formula  space group  system  theory  result
α-quartz SiO2  P3221  Al on Si's site next to interstitial F, charge -1, C1 symmetry  HSE06 at r2SCAN's lattice  mean separation of the defect's aluminum atom from 3 neighbouring oxygen atoms 1.709 Å; F–Si bond length at the defect 1.749 Å
cubic yttrium sesquioxide  Ia-3, No. 206  aluminum-on-yttrium substitution neighboring a germanium-on-yttrium substitution, q = -1, point group C1  r²SCAN  mean separation of the defect's aluminum atom from 3 neighbouring oxygen atoms 1.824 Å; total magnetic moment (spin contribution) 0 μB